When the reaction [C4H7O2]* + HfCl4 → Cl* + [C4H7O2]HfCl3 at a full inhibitor layer of butanoic acid (bound by nPrCOOH + NH2* → C4H7O2* + NH3; 4.3 per nm²) on non-crystalline Si3N4 with 4.3 surface NH2 and 4.3 surface NH per square nanometer (lateral cell area: 1.16 nm²) is calculated with ωB97M-V//r2SCAN+rVV10 (remark: not checked against measurements; a higher saddle may lie on the way; an unconfirmed saddle; its edge-sharing tetrahedra may be unusually reactive; one patch of a glass that a learned potential made; the slab has a lower form), the transition-state energy relative to the separated reactants is 1.57 eV and the activation barrier from the adsorbed state is 2.99 eV.
We ran r2SCAN+rVV10 on the reaction Mo(cht)(CO)3 → C10H7MoO3* + H* (by C-H scission; Mo(cht)(CO)3 = tricarbonyl(cycloheptatriene)molybdenum) at a full inhibitor layer of 3-hexyne (bound by hexyne → C6H9* + ½ H2; 3.4 per nm²) on clean W(110) (lateral cell area: 1.48 nm²) (remark: not checked against measurements; the top may be a constrained point on the way into the layer) and found that its transition-state energy relative to the separated reactants is 2.85 eV and its shift of the transition-state energy by the inhibitor, inhibited less uninhibited surface, each at its best site is 8.96 eV.
We ran r2SCAN+rVV10 on the reaction RuCp2 → C10H9Ru* + H* (by C-H scission; RuCp2 = bis(cyclopentadienyl)ruthenium) at a full inhibitor layer of ethanol (bound by EtOH → C2H5O* + ½ H2; 5.7 per nm²), less one molecule per cell, on clean Ru(0001) (lateral cell area: 1.57 nm²) (remark: not checked against measurements; the inhibitors move aside, over an unknown barrier; the top may be a constrained point on the way into the layer) and found that its transition-state energy relative to the separated reactants is -0.44 eV and its shift of the transition-state energy by the inhibitor, inhibited less uninhibited surface, each at its best site is 1.64 eV.
When the reaction Mo(PhEt)2 → Mo(PhEt)* + PhEt* (Mo(PhEt)2 = bis(ethylbenzene)molybdenum) at a full inhibitor layer of aniline (bound by aniline → C6H6N* + ½ H2; 2.6 per nm²) on clean Mo(110) (lateral cell area: 1.54 nm²) is calculated with optB88-vdW//r2SCAN+rVV10 (remark: not checked against measurements; a structure isn't fully relaxed; from a constrained structure, not a true saddle; its electronic state is in doubt; the inhibitors move aside, over an unknown barrier), the transition-state energy relative to the separated reactants is 5.11 eV and the shift of the transition-state energy by the inhibitor, inhibited less uninhibited surface, each at its best site is 8.04 eV.
When the reaction Ru(tmm)(CO)3 → Ru(tmm)(CO)2* + CO (Ru(tmm)(CO)3 = tricarbonyl(trimethylenemethane)ruthenium) at a full inhibitor layer of acetylacetone (enol) (bound by Hacac + OH* → C5H7O2* + H2O; 3.6 per nm²) on amorphous Al2O3 surface with an OH density of 7.2 nm⁻² (lateral cell area: 1.11 nm²) is calculated with rev-vdW-DF2//r2SCAN+rVV10 (remark: not checked against measurements; a higher saddle may lie on the way; a surface atom is drawn up, over an unknown barrier; an unconfirmed saddle; one patch of a glass that a learned potential made; the slab has a lower form), the transition-state energy relative to the separated reactants is 2.27 eV, the activation barrier from the adsorbed state is 2.77 eV and the shift of the transition-state energy by the inhibitor, inhibited less uninhibited surface, each at its best site is 1.40 eV.
We ran rev-vdW-DF2 on r2SCAN+rVV10 geometries on the reaction Si-H + H2O → Si-OH + H2 of one molecule with one Si-H bond in hydrogenated amorphous silicon carbonitride (SiCN:H) with 21% H (modelled as Si46N32C26H28) (at one 1.46 Å bond picked as typical, with the attacked Si bonded to 1 H and 3 N, and the leaving H to 1 Si) (remark: barely checked against measurements; the glass is a bond-switching model; this glass's gap and easiest reactions may be those of defects; probably about 0.2 eV too low, to judge by coupled cluster on molecules) and found that its reaction barrier measured from the free molecule and the empty glass is 1.71 eV.
We ran rev-vdW-DF2//r2SCAN+rVV10 on the reaction O-H* + Hf(MeCp)2Me(OMe) → O-Hf(MeCp)2Me* + MeOH (Hf(MeCp)2Me(OMe) = methoxo(methyl)bis(methylcyclopentadienyl)hafnium) on m-ZrO2(-111) hydroxylated with 4.5 bridging OH nm⁻² (lateral cell area: 1.33 nm²) (remark: r2SCAN+rVV10 missed its lab check on barriers; a lower path may exist) and found that its transition-state energy relative to the separated reactants is -0.64 eV.
We ran HSE06-D3(BJ)//r2SCAN+rVV10 on the reaction O-H* + Ru(chd)(CO)3 → O-Ru(CO)3(chd·H)* (Ru(chd)(CO)3 = tricarbonyl(1,3-cyclohexadiene)ruthenium) at a full inhibitor layer of butylphosphonic acid (bound by BuPO3H2 + OH* → PC4H10O3* + H2O; 3.4 per nm²) on amorphous SiO2 surface with an OH density of 4.1 nm⁻² (lateral cell area: 1.45 nm²) (remark: not checked against measurements; from a constrained structure, not a true saddle; one patch of a glass that a learned potential made; the slab has a lower form) and found that its transition-state energy relative to the separated reactants is 4.87 eV, its activation barrier from the adsorbed state is 5.63 eV and its shift of the transition-state energy by the inhibitor, inhibited less uninhibited surface, each at its best site is 5.00 eV.
When the reaction Si-CH3 + HF → Si-F + CH4 of one molecule with one Si-CH3 bond in hydrogenated amorphous silicon carbide (SiC:H) with 42% H (modelled as Si40C44H60) (at one 1.89 Å bond picked for a low product, with the attacked Si bonded to 4 C, and the leaving C to 3 H and 1 Si at angles of 104°, 109° and 122° to the bond) is calculated with r2SCAN+rVV10 (remark: barely checked against measurements; the glass is a bond-switching model; probably about 0.2 eV too low, to judge by coupled cluster on molecules), the reaction barrier measured from the free molecule and the empty glass is 1.42 eV and the reaction barrier measured from the molecule's most stable state beside the bond is 1.87 eV.
We ran rev-vdW-DF2//r2SCAN+rVV10 on the reaction [C4H10O3P]H* + Ru(EtCp)2 → [C4H10O3P]Ru(EtCp)* + EtCpH (Ru(EtCp)2 = bis(ethylcyclopentadienyl)ruthenium) at a full inhibitor layer of butylphosphonic acid (bound by BuPO3H2 + OH* → PC4H10O3* + H2O; 3.3 per nm²) on amorphous HfO2 surface with an OH density of 6.7 nm⁻² (lateral cell area: 1.19 nm²) (remark: not checked against measurements; from a constrained structure, not a true saddle; one patch of a glass that a learned potential made) and found that its transition-state energy relative to the separated reactants is 2.15 eV and its activation barrier from the adsorbed state is 2.86 eV.
When the reaction Si-H + HF → Si-F + H2 of one molecule with one Si-H bond in hydrogenated amorphous silicon carbonitride (a-SiCN:H, 39 at.% H, Si36N22C28H54 cell) (one representative bond, length 1.47 Å, reacting Si center with 1 H and 3 N neighbors, departing H with 1 Si) is calculated with rev-vdW-DF2 on r2SCAN+rVV10 geometries (remark: barely checked against measurements; the glass is a bond-switching model; probably about 0.2 eV too low, to judge by coupled cluster on molecules), the reaction barrier measured from the free molecule and the empty glass is 1.14 eV and the reaction barrier measured from the molecule's most stable state beside the bond is 1.57 eV.
We ran optB88-vdW//r2SCAN+rVV10 on the reaction Mo(NtBu)2(NMe2)2 → Mo(NtBu)2(NMe2)* + NMe2* (Mo(NtBu)2(NMe2)2 = bis(tert-butylimido)bis(dimethylamido)molybdenum) at a full inhibitor layer of butanal (bound by butanal → C4H7O* + ½ H2; 5.6 per nm²), less one molecule per cell, on bare TiN(100) (1.78 nm² cell) (remark: not checked against measurements; an unconfirmed saddle) and found that its transition-state energy relative to the separated reactants is 1.26 eV, its activation barrier from the adsorbed state is 2.34 eV and its shift of the transition-state energy by the inhibitor, inhibited less uninhibited surface, each at its best site is 3.88 eV.
When the reaction Ge-O + HF → Ge-F + H-O of one molecule with one Ge-O bond in amorphous GeO2 (at one 1.75 Å bond picked as typical, with the attacked Ge bonded to 4 O, and the leaving O to 2 Ge at an angle of 132° to the bond) is calculated with r2SCAN+rVV10 (remark: barely checked against measurements; a learned potential made the glass; other bonds change too; probably about 0.2 eV too low, to judge by coupled cluster on molecules; the attacked bond doesn't fully break), the reaction barrier measured from the free molecule and the empty glass is 0.35 eV and the reaction barrier measured from the molecule's most stable state beside the bond is 0.74 eV.
We ran rev-vdW-DF2//r2SCAN+rVV10 on the reaction O-H* + MoOF4 → O-MoOF3* + HF on Cu2O(100) model of the Cu native oxide, with 5.6 bridging OH sites per nm² (lateral cell area: 1.43 nm²) (remark: r2SCAN+rVV10 missed its lab check on barriers; a lower path may exist) and found that its transition-state energy relative to the separated reactants is -0.54 eV.
When the reaction Si-O + HBr → Si-Br + H-O of one molecule with one Si-O bond in amorphous phosphosilicate with a 1:8 phosphorus-to-silicon atom ratio (represented by Si32P4O74) (attack on Si bonded to 4 O, cleaving one typical 1.61 Å bond to O that bridges 2 Si at 158°) is calculated with PBE0-D3(BJ) on r2SCAN+rVV10 geometries (remark: barely checked against measurements; the glass is a bond-switching model; probably about 0.2 eV too low, to judge by coupled cluster on molecules), the reaction barrier measured from the free molecule and the empty glass is 1.93 eV and the reaction barrier measured from the molecule's most stable state beside the bond is 2.12 eV.
When the reaction Hf(NMe2)4 → C8H23HfN4* + H* (by C-H scission; Hf(NMe2)4 = tetrakis(dimethylamido)hafnium) at a full inhibitor layer of diethyl sulfide (bound by Et2S → C4H9S* + ½ H2; 2.7 per nm²) on clean Cu(111) (lateral cell area: 1.48 nm²) is calculated with r2SCAN+rVV10 (remark: not checked against measurements; the inhibitors move aside, over an unknown barrier), the transition-state energy relative to the separated reactants is 0.76 eV and the activation barrier from the adsorbed state is 1.52 eV.
When the reaction Si-H + H2 → Si-H + H2 of one molecule with one Si-H bond in a-Si:H with C_H = 10 at.% (simulation cell: H12Si108) (at one 1.5 Å bond picked for a low product, with the attacked Si bonded to 1 H and 3 Si, and the leaving H to 1 Si) is calculated with r2SCAN on r2SCAN+rVV10 geometries (remark: barely checked against measurements; a learned potential made the glass; other bonds change too; some cells of the glass have a lower form; probably about 0.2 eV too low, to judge by coupled cluster on molecules; counted from a lower form of the glass), the reaction barrier measured from the free molecule and the empty glass is 2.53 eV.
When the reaction O-H* + Ru(tmm)(CO)3 → O-Ru(CO)3(tmm·H)* (Ru(tmm)(CO)3 = tricarbonyl(trimethylenemethane)ruthenium) at a full inhibitor layer of butylphosphonic acid (bound by BuPO3H2 + OH* → PC4H10O3* + H2O; 3.4 per nm²) on amorphous TiO2 surface with an OH density of 4.1 nm⁻² (lateral cell area: 1.46 nm²) is calculated with HSE06-D3(BJ)//r2SCAN+rVV10 (remark: not checked against measurements; from a constrained structure, not a true saddle; one patch of a glass that a learned potential made), the transition-state energy relative to the separated reactants is 5.24 eV, the activation barrier from the adsorbed state is 5.99 eV and the shift of the transition-state energy by the inhibitor, inhibited less uninhibited surface, each at its best site is 5.02 eV.
We ran r2SCAN+rVV10 on the reaction O-H* + SiMe2(NMe2)2 → O-SiMe2(NMe2)* + HNMe2 (SiMe2(NMe2)2 = bis(dimethylamino)dimethylsilane) on non-crystalline RuO2 skin on Ru(0001) carrying 3.8 OH groups per nm² (native oxide of ruthenium, modelled) (lateral cell area: 1.57 nm²) (remark: this method missed its lab check on barriers; a higher saddle may lie on the way; its electronic state is in doubt; one patch of a glass that a learned potential made) and found that its transition-state energy relative to the separated reactants is -1.11 eV.